Simulation summary

In9Al3Ru4 (space group P1), +2.4% biaxial strain in the (001) plane; TPSSh; calculated direct gap Eg,dir: 0.912 eV